First-principles data

[a dielectric-dependent hybrid + spin-orbit coupling] PbSnO3/SrxCa1−xSnO3 (x = 0.5) heterostructure grown on PbSnO3(001) (remark: this method failed a lab check: barrier for electrons): Ec(Sr0.5Ca0.5SnO3) - Ec(PbSnO3) = 0.0457 eV
[HSE06 + spin-orbit coupling] Ge0.9375Sn0.0625/Si0.875Sn0.125 on Si0.5Ge0.5(110): Ec(Si0.875Sn0.125) - Ec(Ge0.9375Sn0.0625) = -0.173 eV, Ev(Ge0.9375Sn0.0625) - Ev(Si0.875Sn0.125) = 0.682 eV, computed Eg(Ge0.9375Sn0.0625) = 0.263 eV, computed Eg(Si0.875Sn0.125) = 0.771 eV
[r2SCAN+rVV10] LuMg(100) (Pm-3m)/Ba2SnO4(001) (I4/mmm): shortest interatomic distance across the interface = 2.04 Å, interface dipole = 2.67 eV
[r2SCAN+rVV10 with HSE06 band edges] Mg4Ta2O9(0001) (P-3c1) deposited on MoSe2(0001) (P63/mmc): Ev(Mg4Ta2O9) - Ev(MoSe2) = -0.744 eV, Ec(Mg4Ta2O9) - Ec(MoSe2) = 3.74 eV
[r2SCAN+rVV10] Co(110) (Fm-3m)/AlSb(110) (F-43m): shortest interatomic distance across the interface = 2.49 Å, interface dipole = -0.0450 eV
[r2SCAN+rVV10 with HSE06 band edges] CdCl2/WSi2N4 van der Waals heterostructure (remark: this method failed a lab check: barrier for holes): Ev(WSi2N4) - Ev(CdCl2) = 3.29 eV
[r²SCAN] Sc3SnO (Pm-3m): mean atomic volume = 17.4 Å3/atom
[r2SCAN with HSE06 band edges] InP(110)–Ni2Si interface (remark: this method failed a lab check: a barrier's change between two contacts on one III–V crystal; this method failed a lab check: a barrier's change between two nitrides or other such compounds on Si or Ge): electron injection barrier = 0.210 eV, hole injection barrier = 1.13 eV
[r2SCAN+rVV10] Si2N2O(110) (Cmc21)/SrO2(001) (I4/mmm): work of separation per unit area = 1.67 J m-2, shortest interatomic distance across the interface = 1.75 Å, interface dipole = 2.42 eV
[r2SCAN+rVV10] Pm-3m Sc3InN(100) on P-6m2 WC(10-10): work of separation per unit area = 3.63 J m-2, shortest interatomic distance across the interface = 2.21 Å, contact potential = -2.04 eV
[r2SCAN+rVV10] Al(100) (Fm-3m)/AgCuS(010) (Cmcm) (remark: this method failed a lab check: work of separation): work of separation per unit area = 1.58 J m-2
[r2SCAN+rVV10 with HSE06 band edges] HfS2/MoxW1−xSe2 (x = 0.75) van der Waals heterostructure: Ec(HfS2) - Ec(Mo0.75W0.25Se2) = -1.08 eV
[r2SCAN+rVV10] BL TaTe4Br (remark: this method failed a lab check: work of separation): separation energy per unit area = 0.308 J m-2
[r2SCAN with HSE06 band edges] CdSe(0001)–CoSi2 interface (remark: this method failed a lab check: a barrier's change between two contacts on one III–V crystal; this method failed a lab check: a barrier's change between two nitrides or other such compounds on Si or Ge): electron injection barrier = 0.352 eV, hole injection barrier = 1.06 eV
[r2SCAN+rVV10 with HSE06 band edges] Pm-3m SrTiO3(110) on P-4m2 Ga2AsP(100) [zincblende (110)], fit 4: Ev(SrTiO3) - Ev(Ga2AsP) = -1.99 eV, Ec(SrTiO3) - Ec(Ga2AsP) = -0.413 eV
[r2SCAN+rVV10] Im-3m Cr(111) on Pnma BaCu2Se2(101): shortest interatomic distance across the interface = 2.46 Å, interface dipole = -0.358 eV